First-principles data

Q: What does r2SCAN+SOC give for a neutral carbon interstitial in NbW3Al2N6 [P1] (36-atom cell, from the pure elements) (remark: doubtful: it includes the strain energy of another functional's geometry)?
A: The defect formation enthalpy ΔHf is 1.2 eV.

Task: estimate the DFT-PBEsol result for zirconium-site hafnium in ZrTa2AlC2 [P63/mmc] (1 in 8).
Answer: energy of substitution -0.1 eV

Task: estimate the WC result for Mg3Be3NiO8 [C2/m] (remark: doubtful: it includes the strain energy of another functional's geometry).
Answer: energy of mixing ΔE_mix (reference states: Mg6NiO8 and Be6NiO8, both in space group Fm-3m) 108.1 meV/atom

Task: estimate the PET-OMAD-S (machine-learned potential) result for a neutral tungsten-on-niobium antisite in NbWO4 [I41md] (36-atom cell, from the pure elements).
Answer: defect formation enthalpy ΔHf 2.0 eV

Task: estimate the DFT-PBEsol result for Cs2ZnSnTe2Se2 [C2].
Answer: formation energy per atom -0.7 eV atom⁻¹

Task: estimate the DFT-PBEsol result for a neutral silicon vacancy defect in CaFeNiSi2 [I-4m2] (45-atom cell).
Answer: density of states within about 0.4 eV of the Fermi energy 0.635 states/eV per atom, spin polarization near EF -5.83 %, net spin magnetisation per cell 2.686 μ_B and maximum site-projected spin moment 1.618 μ_B

Q: What does DFT-HSE06 give for a neutral Sc-on-Ga antisite (4-fold site) in Sr2ScAu4Ga3 [P-4m2] (30-atom cell, from the pure elements) (remark: doubtful: it includes the strain energy of another functional's geometry)?
A: The defect formation enthalpy ΔHf is 0.6 eV.

Task: estimate the DFT-r2SCAN result for a neutral copper interstitial in MoSi2C3 [P63mc] (48-atom cell).
Answer: density of states within about 0.4 eV of the Fermi energy 0.322 states/eV per atom

Q: What does DFT-PBEsol give for Sc3O [P6322] (remark: without LO-TO splitting)?
A: The ω_max(Γ) is 363 cm^-1.

Task: estimate the PET-OMat-S (machine-learned potential) result for CaIr2SiGe [I4mm].
Answer: average volume per atom 18 Å^3/atom

Task: estimate the PBEsol+SOC result for a neutral cobalt vacancy defect in PrCo2Si2 [I4/mmm] (25-atom cell).
Answer: density of states within about 0.4 eV of the Fermi energy 1.760 states/eV per atom, net spin magnetisation per cell 8.724 μ_B, maximum site-projected spin moment 1.754 μ_B and maximum absolute m_orb over all atomic sites 1.457 μ_B

Task: estimate the MACE-MPA-0 (machine-learned potential) result for LaRh [P21/m].
Answer: average volume per atom 24 Å^3/atom

Q: What does DFT-HSE06 give for Li3Ag2Cu [Amm2]?
A: The density of states within about 0.4 eV of the Fermi energy is 0.258 states/eV per atom.

Task: estimate the DFT-HSE06 result for Zr substituting for Ta in Ta2GaC MAX phase [P63/mmc] (1 in 16).
Answer: density of states within about 0.4 eV of the Fermi energy 0.286 states/eV per atom

Q: What does HSEsol give for the (010) surface of BeHg4Te5 [Cm] (8.9 Å film)?
A: The conduction band minimum below the vacuum level is 4.0 eV.

Task: estimate the WC result for a neutral platinum vacancy defect in CaCuPtO4 [Imma] (28-atom cell, from the pure elements) (remark: doubtful: it includes the strain energy of another functional's geometry).
Answer: defect formation enthalpy ΔHf 3.4 eV

Q: What does HISS give for the (100) facet of Sc2MnGe2 [P4/mbm] (13.0 Å film) (remark: not the ground state)?
A: The computed bandgap energy is 0.0 eV.

Task: estimate the DFT-PBEsol result for calcium-site hafnium in CaSnO3 [R-3] (1 in 6) (remark: doubtful: two programs disagree under PBEsol).
Answer: energy of substitution -0.2 eV

Q: What does HSEsol give for the (100) surface of SrNi2ZnF8 [Cmmm] (10.2 Å film)?
A: The maximum site-projected spin moment is 1.799 μ_B.

Q: What does DFT-HSE06 give for NaH4AsO5 [P21/m]?
A: The a is 5.620 Å, the length of lattice vector b is 7.119 Å and the lattice parameter c is 5.869 Å.

Q: What does PET-OMat-S (machine-learned potential) give for RhNi3Al4 [P4/mmm]?
A: The formation energy per atom is -0.8 eV atom⁻¹.

Task: estimate the AM05 result for the (10-10) facet of Mg2Ga [R32] (7.7 Å film).
Answer: WF 3.0 eV

Task: estimate the DFT-PBEsol result for Mg2In7 [P-31m] (remark: doubtful).
Answer: density of states within about 0.2 eV of the Fermi energy 0.339 states/eV per atom

Task: estimate the DFT-r2SCAN result for BaSi2 [P4332].
Answer: computed bandgap energy 0.2 eV
Measurements on BaSi2 (Pnma) find a band gap of 1.3 eV.